Simulation summary

Q: What does SevenNet-0 (machine-learned potential) give for a neutral Si vacancy (site 8 of 9) in GeSi9 in Cm (30-atom cell, Ge-rich)?
A: The E_form is 2.24 eV.

Task: estimate the LDA result for Ni substituting for Li (site 3 of 3) in Li7TaO6 in R3 (14.3% Ni).
Answer: net spin magnetisation per cell 1 μ_B and largest local magnetic moment (spin contribution) 0.889 μ_B

Task: estimate the PBEsol result for In substituting for Ge in WGeSi in I4mm (1 in 9).
Answer: a 3.266 angstrom, lattice parameter c 8.089 angstrom, avg. dopant–NN distance (10 neighbors) 2.732 angstrom and per-atom volume change ΔV/V_0 1.713 %

Task: estimate the PBEsol result for neutral antisite Fe on the Mn sublattice (Fe_Mn) in Ni₆FeMn in No. 225 (32-atom cell, from the pure elements).
Answer: E_form 0.01 eV

Task: estimate the PBEsol result for the (0001) facet of AlVO₃ in No. 148 (13.6 Å film).
Answer: near-Fermi-level density of states (DOS, window half-width ≈ 0.2 eV) 0.685 states/eV per atom, spin polarization P close to the Fermi level 99.67 % and largest local magnetic moment (spin contribution) 1.315 μ_B

Q: What does PBEsol give for a sheet of CrCo3S4Br4?
A: The magnetization M is 0.25 μ_B/atom.

Task: estimate the LDA result for Br on the S site (Br_S) (next to 3 Mg and 1 Zn) in ordered Mg₀.₅Cd₀.₂₅Zn₀.₂₅S in No. 160 (1 in 16) (remark: doubtful: it includes the strain energy of another functional's geometry).
Answer: substitution energy 1.41 eV

Task: estimate the SevenNet-l3i5 (machine-learned potential) result for Ga substituting for Ge in Ge3SiO8 in R-3 (1 in 6).
Answer: substitution energy 0.50 eV

Task: estimate the HSE06 result for a (010) slab of Sn₈AuPt (about 12 Å thick (on the ordered crystal's own axes), with Pb for the outermost Sn).
Answer: theoretical bandgap 0.00 eV

Q: What does PBE give for the (110) surface of CrTaO4 in I41md (4.7 Å film)?
A: The largest local magnetic moment (spin contribution) is 2.970 μ_B.

Task: estimate the PBEsol result for a neutral vacancy on the Te sublattice (V_Te) in cubic GeTe in No. 225 (32-atom cell) (remark: doubtful).
Answer: near-Fermi-level density of states (DOS, window half-width ≈ 0.4 eV) 0.229 states/eV per atom

Task: estimate the r2SCAN result for Al on the Ga site (Al_Ga) in A15 GaNb₃ in No. 223 (25% Al).
Answer: a 5.164 angstrom, avg. dopant–NN distance (12 neighbors) 2.887 angstrom and per-atom volume change ΔV/V_0 0.198 %

Q: What does HSE06@PBE give for a (112̄0) slab of AlGa₂P₂Sb (about 8 Å thick (on the ordered crystal's own axes), with As for the outermost Sb)?
A: The E_vac − E_VBM is 5.52 eV.

Task: estimate the PBE result for the (112̄0) facet of Sn₂AuPt in No. 164 (8.6 Å film).
Answer: ⟨d_NN⟩ 2.729 angstrom, distance between the top and bottom atomic planes of the slab 6.704 angstrom and minimum nearest-neighbour distance 2.682 angstrom

Task: estimate the PBEsol result for SiC3 in P-4m2.
Answer: largest normal-mode wavenumber at the simulation cell's Brillouin-zone center 1051 cm^-1

Task: estimate the MACE-MPA-0 (machine-learned potential) result for the (110) facet of body-centered cubic V (8.4 Å film).
Answer: γ_surf 2.48 J m-2
When V (bcc, Im-3m) is measured, the mean surface energy is 2.5 J/m².

Task: estimate the HSE06@PBE result for 1T-HfS₂ in No. 164.
Answer: theoretical bandgap 1.94 eV
Experimentally, HfS2 (P-3m1) has a band gap of 1.9 eV.

Task: estimate the revPBE result for Ti2GeO6 in C222 (remark: doubtful).
Answer: conduction-band effective mass 1.64 mₑ

Task: estimate the r2SCAN result for Sn on the Ti site (Sn_Ti) (site 1 of 4) in Ti₂CN in No. 65 (6.25% Sn).
Answer: near-Fermi-level density of states (DOS, window half-width ≈ 0.4 eV) 0.288 states/eV per atom

Task: estimate the r2SCAN result for a neutral O vacancy (site 1 of 8) in Hf2TiVO8 in Pm (24-atom cell, from the pure elements) (remark: doubtful: it includes the strain energy of another functional's geometry).
Answer: E_form 5.93 eV

Task: estimate the HSEsol result for a neutral vacancy on the K sublattice (V_K) (site 1 of 2) in ordered KO₃Br₀.₅Cl₀.₅ in No. 160 (70-atom cell) (remark: doubtful).
Answer: net spin magnetisation per cell 1 μ_B

Q: What does PBE+D3(BJ) give for Zn on the Ga site (Zn_Ga) (site 3 of 3) in ordered In₀.₂₅Ga₀.₇₅Se in No. 156 (1 in 12)?
A: The a is 3.854 angstrom, the lattice parameter c is 15.74 angstrom, the avg. dopant–NN distance (4 neighbors) is 2.454 angstrom and the per-atom volume change ΔV/V_0 is -1.270 %.

Task: estimate the PBEsol result for CoNaOTe in No. 160.
Answer: a 3.270 angstrom, lattice parameter c 20.25 angstrom, volumetric mass density 5.990 g/cm³, ⟨d_NN⟩ 2.272 angstrom and minimum nearest-neighbour distance 2.074 angstrom

Q: What does PBE give for Al₃Ag in No. 12?
A: The near-Fermi-level density of states (DOS, window half-width ≈ 0.2 eV) is 0.368 states/eV per atom.